Calculated properties

Formula & Symmetry & Case & Method & Remark & Result & experiment \\
\hline
ZrO2 & C2/m & (010) surface, 16.3 Å film & HISS+SOC & - & computed energy gap 6.21 eV & bulk ZrO2 (phase not stated): band gap = 5.8 eV \\
Li5AgV2S6Se2 & Cm, No. 8 & - & HSE & - & computed energy gap 2.43 eV & - \\
Li8IrO6 & R-3 & - & BLYP & - & average DOS within approximately ±0.4 eV of the Fermi level 0.335 states/eV per atom; spin polarization ratio near the Fermi energy -43.91 %; largest atomic spin magnetic moment 0.629 μ_B & - \\
ordered In0.5Ga0.5Sb & Pmc2_1, No. 26 & Al atom occupying an In lattice site, 1 of 8 replaced & LDA & doubtful: it includes the strain energy of another functional's geometry & energy of substitution -0.16 eV & - \\
alpha-Mg2C3 & - & (001) face, film 3.7 angstroms in thickness & r²SCAN & - & electron affinity 2.10 eV & - \\
Hf2WTiO8 & Cmm2, No. 35 & - & HISS & - & largest atomic spin magnetic moment 0.725 μ_B & - \\
Zr2GaC & R3m, No. 160 & - & GGA-PBEsol & without LO-TO splitting & top zone-centre optical mode 587 cm-1 & - \\
Rb3RhH6 & Fm-3m, No. 225 & Sr atom occupying a Rb lattice site (6-fold site), 1 of 12 replaced & r²SCAN & - & energy of substitution 0.91 eV & - \\
AuSnBi & P3m1, No. 156 & (11-20) face, film 10.5 angstroms in thickness & GGA-PBEsol & - & average nearest-neighbour interatomic distance 2.821 angstrom; film thickness measured between the outermost atomic centers 8.891 angstrom; minimum nearest-neighbour distance 2.748 angstrom & - \\
AuAlTe2 & I-42d, No. 122 & - & GGA-PBEsol & - & arithmetic mean of the Voigt and Reuss shear moduli 19.89 GPa; Hill-averaged Young's modulus 53.45 GPa; elastic constant C11 74.31 GPa; elastic constant C12 48.36 GPa; elastic constant C13 48.95 GPa; elastic constant C33 72.22 GPa & - \\
LiCd2GaSeS3 & Cm, No. 8 & - & GGA-PBEsol & - & mean separation ⟨d⟩ between sulfur and its 4 closest neighbors 2.448 angstrom; mean separation ⟨d⟩ between selenium and its 4 closest neighbors 2.547 angstrom & - \\
Ir5CoAl4 & - & thin (110)-oriented layer, about 8 Å thick, with copper in place of the outermost cobalt & HSE & - & computed energy gap 0.00 eV & - \\